Formula & System & Functional & Remark & Result \\
\hline
near-interface V_Si in the Hf0.5Zr0.5O2/SiO2/Si(001) gate stack & 1.7 Å inside the Si from Si/SiO2 interface 1 (top (001) face of Si), site with 4 bonds to Si & HSE06 hybrid DFT & one site in one model; one charge is only metastable; a nearby site is lower; a lower state of another sort isn't counted; includes a wider rearrangement of the stack; not converged with the cell's size; this method missed its lab check & thermodynamic transition level ε(-1/-2) relative to the Si valence band maximum 1.14 eV; distance of the (-1/-2) trap level below EC of Si -0.02 eV; (-1/-2) charge transition level above the a-SiO2 VBM 5.11 eV; (-1/-2) charge transition level below the CBM of amorphous SiO2 2.36 eV; (-1/-2) charge transition level above the a-Hf0.5Zr0.5O2 VBM 4.25 eV; (-1/-2) charge transition level below the CBM of amorphous Hf0.5Zr0.5O2 1.06 eV \\
vacant Si site near the boundary between SiO2 and a Si(111) substrate & 0.7 Å from interface 2 into the Si, bonds to 1 O and 3 Si & HISS & one site in one model; one charge is only metastable; a nearby site is lower; a lower state of another sort isn't counted; the defect moves or rebonds away from this site; the same calculation in HSE06 missed its lab check & thermodynamic transition level ε(+2/+1) relative to the Si valence band maximum -0.57 eV \\
H_i in the interfacial region of HfSiO4 on Si(001) & 0.1 Å into the Si from interface 1, the upper (001) face of Si against HfSiO4, bonded to 1 O at charge +1, bonded to 1 Si at charge -1 & HISS & one site in one model; one charge is only metastable; includes a wider rearrangement of the stack; its rebonding leaves an atom further out short of a bond; not converged with the cell's size; the same calculation in HSE06 missed its lab check & thermodynamic transition level ε(+1/0) relative to the Si valence band maximum 2.24 eV \\
vacant Si site near the boundary between HfO2 and a Si(001) substrate & 3.1 Å beneath the top (001) surface of Si in contact with HfO2, interface 1 & HSE06 hybrid DFT & one site in one model; one charge is only metastable; includes a wider rearrangement of the stack; this method missed its lab check & thermodynamic transition level ε(0/-1) relative to the Si valence band maximum 1.23 eV \\
H interstitial near the interfaces of a ZrO2/SiO2/Si(001) gate stack & 4.9 Å into a-ZrO2 from interface 2 (first SiO2-ZrO2 interface), bonded to 1 O for q = +1, to 3 Zr for q = -1 & HSE06 hybrid DFT & one site in one model; this method missed its lab check & thermodynamic transition level ε(+1/-1) relative to the Si valence band maximum 0.29 eV; distance of the (+1/-1) trap level below EC of Si 0.83 eV; (+1/-1) charge transition level above the a-SiO2 VBM 3.80 eV; (+1/-1) charge transition level below the CBM of amorphous SiO2 3.68 eV; (+1/-1) charge transition level above the a-ZrO2 VBM 3.50 eV; (+1/-1) charge transition level below the CBM of amorphous ZrO2 1.56 eV \\
O vacancy with added H and Cl near the interface of Si4O5N2 on Si(001) & z = 0.3 Å into amorphous Si4O5N2, with z = 0 at interface 1 & TASK & one site in one model; one charge is only metastable; its depth differs with its charge; the same calculation in HSE06 missed its lab check & thermodynamic transition level ε(+1/0) relative to the Si valence band maximum -1.66 eV \\
H_i in the interfacial region of Si3N4 on Si(111) & bonded to 2 Si (charge +1) or 1 Si (charge -1), 4.1 Å into Si from interface 2 & HISS & one site in one model; its depth differs with its charge; the same calculation in HSE06 missed its lab check & thermodynamic transition level ε(0/-1) relative to the Si valence band maximum 1.27 eV \\
Si on Al's site near the interface of Al2O3 on Si(001) & 1.6 Å inside the a-Al2O3 layer, measured from interface 2 at the lower Si (001) face, site with 4 O neighbours & TASK & one site in one model; one charge is only metastable; the same calculation in HSE06 missed its lab check & thermodynamic transition level ε(+1/-1) relative to the Si valence band maximum 1.18 eV \\
near-interfacial N_Si defect with H incorporated in Si2N2O-on-Si(001) & d_int = 3.9 Å (in Si, from interface #1) & HSE06 hybrid DFT & one site in one model; an unsure charge correction; this method missed its lab check & thermodynamic transition level ε(+2/+1) relative to the Si valence band maximum 0.15 eV \\